Compound, Space group, System, Theory, Remark, Initial-state Ga 2p binding-energy shift from the perfect crystal (mean over 4 atoms 2.3 Å from the defect's centre) [eV], Initial-state Ga 2p binding-energy shift from the perfect crystal (one atom 3.3 Å from the defect's centre) [eV]
wurtzite GaN, P63mc, "N-site Se (SeN), net charge +1 e", r2SCAN, "such values missed their lab check, which had only other elements", 0.84, 0.52